Lu-doped polar orthorhombic Hf$_{0.5}$Zr$_{0.5}$O$_2$ (Pca2₁) with Lu on 6.25% of cation sites and charge-compensating vacancies on 1.56% of O sites, unstressed, one Hf$_{15}$Zr$_{15}$Lu$_2$O$_{63}$ special quasi-random structure, single-domain, long axis labelled 1, positive 3 along the polarization relative to the fluorite parent phase by LDA (remark: not checked against measurements) -> e33 -1.44 C m⁻², e31 -0.90 C m⁻², e32 -1.40 C m⁻², e15 -0.10 C m⁻², e24 0.73 C m⁻²
Mg-doped polar orthorhombic ZrO$_2$ (Pca2₁) with Mg on 3.12% of cation sites and charge-compensating vacancies on 1.56% of O sites, (001) film, -1% biaxial strain, Zr$_{31}$MgO$_{63}$ SQS cell, single domain, axis 1 = long axis, axis 3 ∥ P (fluorite reference) by r2SCAN+rVV10 (remark: not checked against measurements) -> e33 -1.12 C m⁻², e31 -0.97 C m⁻², e32 -1.83 C m⁻², e15 -0.12 C m⁻², e24 0.78 C m⁻²
Fe-doped polar orthorhombic ZrO$_2$ (Pca2₁) with Fe on 12.5% of cation sites and charge-compensating vacancies on 3.12% of O sites, unstressed, one Zr$_{28}$Fe$_4$O$_{62}$ special quasi-random structure, single-domain, long axis labelled 1, positive 3 along the polarization relative to the fluorite parent phase by PBEsol (remark: not checked against measurements) -> e33 -1.54 C m⁻², e31 -1.40 C m⁻², e32 -2.03 C m⁻², e15 -0.11 C m⁻², e24 0.69 C m⁻²
GaN (wurtzite), Ca content 12.5% and Hf content 12.5% of cation sites, fully relaxed, single Ga$_{36}$Ca$_6$Hf$_6$N$_{48}$ SQS, single domain by PBEsol (remark: not checked against measurements) -> e33 1.33 C m⁻², e31 -0.47 C m⁻², e15 -0.27 C m⁻², thin-film piezoelectric stress constant e31,f (clamped) -1.06 C m⁻²
polar orthorhombic (Pca21) ZrO2 with Ca on 3.12% of the cation sites and compensating vacancies on 1.56% of the O sites, (111) film at 0% biaxial strain, one quasi-random Zr31CaO63 cell, single domain, axis 1 the long one and 3 along the polarization as counted from fluorite by PBEsol (remark: not checked against measurements) -> e33 -1.38 C m⁻², e31 -1.24 C m⁻², e32 -1.72 C m⁻², e15 -0.21 C m⁻², e24 0.73 C m⁻²
HfO$_2$, polar orthorhombic Pca21 structure, O sublattice 1.56% vacant with no charge compensation, zero stress, Hf$_{32}$O$_{63}$ supercell, single domain, axis 1 ∥ long axis, axis 3 ∥ P (fluorite reference) by r2SCAN+rVV10 (remark: not checked against measurements) -> e33 -1.52 C m⁻², e31 -1.49 C m⁻², e32 -1.43 C m⁻², e15 -0.22 C m⁻², e24 0.64 C m⁻²
wurtzite Al0.67Sc0.33N with Mg on 4.17% of the cation sites and Hf on 4.17% of the cation sites, stress-free, one quasi-random Al28Sc16Hf2Mg2N48 cell, single domain by r²SCAN (remark: not checked against measurements) -> e33 2.58 C m⁻², e31 -0.70 C m⁻², e15 -0.22 C m⁻², thin-film piezoelectric stress constant e31,f (clamped) -2.47 C m⁻²
wurtzite-type AlN substituted with zinc on 12.5% of the cation sites and compensating nitrogen vacancies on 4.17% of the nitrogen sites, fully relaxed, single Al$_{42}$Zn$_6$N$_{46}$ SQS, single domain by PBEsol (remark: not checked against measurements) -> e33 1.51 C m⁻², e31 -0.58 C m⁻², e15 -0.34 C m⁻², thin-film piezoelectric stress constant e31,f (clamped) -1.06 C m⁻²